Calculated properties

P-3m1 MgBe2N2(0001) on I4/mmm SrO2(001) by r2SCAN+rVV10 with HSE06 band edges -> barrier height for holes going from the film to the substrate 1.48 eV, barrier height for electrons going from the substrate to the film 2.20 eV
P-3m1 SnSe2(0001) on P42/mnm SnO2(100) by r2SCAN+rVV10 with HSE06 band edges -> barrier height for holes going from the film to the substrate 2.46 eV, barrier height for electrons going from the substrate to the film 0.880 eV
CrSb(101̄1) on TiN(100) by r2SCAN+rVV10 -> interfacial work of separation 2.05 J m⁻², shortest distance across the interface 1.94 Å, work function of the film minus that of the substrate 0.681 eV
Sr₃SnO(100) on GeSe(100), fit 2 by r2SCAN+rVV10 (remark: this method failed a lab check: work of separation) -> interfacial work of separation 1.05 J m⁻²
CaCN₂(112̄0) with a cubic TaN(100) overlayer by r2SCAN+rVV10 with HSE06 band edges (remark: this method failed a lab check: a barrier's change between two metals on one substrate) -> Ec − EF at the interface 1.31 eV, EF − Ev at the interface 3.55 eV
P63mc CdSe(10-10) on I41/a BaMoO4(101) by r2SCAN+rVV10 with HSE06 band edges -> barrier height for holes going from the film to the substrate 2.20 eV, barrier height for electrons going from the substrate to the film -1.87 eV
Cs₂GeF₆(111) on SiC(111)B [F4̄3m] by r2SCAN+rVV10 with HSE06 band edges -> barrier height for holes going from the film to the substrate -6.84 eV, barrier height for electrons going from the substrate to the film -0.271 eV
CaIr on amorphous SiO2 by r2SCAN with HSE06 band edges (remark: a learned potential made the glass; doubtful) -> EF − Ev at the interface 6.18 eV
NaHoS₂(0001) on monoclinic Al₂O₃(100), fit 2 by r2SCAN+rVV10 -> interfacial work of separation 0.325 J m⁻², shortest distance across the interface 2.38 Å, potential step due to the interface dipole -0.440 eV
MgO(100) on Sr₄P₂O(001) by r2SCAN+rVV10 -> interfacial work of separation 0.590 J m⁻², shortest distance across the interface 2.60 Å, potential step due to the interface dipole -0.169 eV
MoSSe/MoSe₂ van der Waals heterostructure by r2SCAN+rVV10 with HSE06 band edges (remark: this method failed a lab check: barrier for holes) -> barrier height for holes going from the bottom layer to the top layer -0.0313 eV
Fm-3m MgO(100) on Ia-3 AgSbF6(100) by r2SCAN+rVV10 with HSE06 band edges -> barrier height for holes going from the film to the substrate 2.08 eV, barrier height for electrons going from the substrate to the film 5.44 eV
a-ZrO₂/Al₃Ru interface by r2SCAN with HSE06 band edges (remark: a learned potential made the glass; doubtful) -> EF − Ev at the interface 4.28 eV
Sb/SiGe(001) Schottky junction by r2SCAN -> interface energy 0.626 J m⁻²
junction between Hg₀.₃₁₂₅Zn₀.₆₈₇₅Se₀.₃₇₅Te₀.₆₂₅ and Hg₀.₁₂₅Zn₀.₃₇₅Mg₀.₅S₀.₁₂₅Te₀.₈₇₅, strained to CdS₀.₅Te₀.₅ (001) by HSE06 + spin-orbit coupling -> barrier height for electrons going from the first layer to the second layer 0.691 eV, barrier height for holes going from the first layer to the second layer 0.314 eV, calculated bandgap of the first layer 0.896 eV, calculated bandgap of the second layer 1.90 eV
delta′-strontium metasilicate (space group P2₁/c) by r2SCAN -> magnetization M 0.0 Bohr magnetons per atom
cubic CsPbBr₃(100) on AlSb(110) by r2SCAN+rVV10 with HSE06 band edges -> barrier height for holes going from the film to the substrate -0.746 eV, barrier height for electrons going from the substrate to the film -1.28 eV
FeAs₂(101) on ZrOS(100) by r2SCAN+rVV10 -> interfacial work of separation 1.78 J m⁻², shortest distance across the interface 2.04 Å, potential step due to the interface dipole -0.00719 eV
X1-lanthanum oxyorthosilicate by HSE06 -> calculated lowest direct bandgap 6.30 eV
MoSi₂(001) on Cu₂CdSiSe₄(010) by r2SCAN+rVV10 -> shortest distance across the interface 2.25 Å, potential step due to the interface dipole 0.246 eV
Fm-3m Cu(111) on Pbcn CaB2O4(101) by r2SCAN+rVV10 with HSE06 band edges (remark: this method failed a lab check: a barrier's change between two metals on one substrate) -> Ec − EF at the interface 2.83 eV, EF − Ev at the interface 4.39 eV
TaRu(101) on LuS(100) by r2SCAN+rVV10 -> interfacial work of separation 2.21 J m⁻², shortest distance across the interface 2.45 Å, work function of the film minus that of the substrate 2.15 eV
Pnnm CaBr2(100) on Fddd RuAl2(101) by r2SCAN+rVV10 -> interfacial work of separation 0.347 J m⁻², shortest distance across the interface 2.57 Å, potential step due to the interface dipole 0.888 eV
LiPd(101̄0) on SrMoO₄(001) by r2SCAN+rVV10 (remark: this method failed a lab check: work of separation) -> interfacial work of separation 0.858 J m⁻²